First-principles data

crystal; case; method; remark; result
w-AlN:Ga with Ga at 16.7% of cation sites; stress-free, one quasi-random Al40Ga8N48 cell, uniform polarization reversal through the layered hexagonal structure; LDA; not checked against measurements; "switching barrier 258.2 meV per formula unit; energy of the reversed state relative to the start, with the dopants left in place 0.0 meV per formula unit"
AlF_ads on ruthenium (0001); -; rev-vdW-DF2; this method missed its lab check on binding energies; "harmonic free energy of adsorption at 10 Pa (200 °C) -1.76 eV; harmonic free energy of adsorption at 10 Pa (300 °C) -1.53 eV; harmonic free energy of adsorption at 10 Pa (400 °C) -1.31 eV"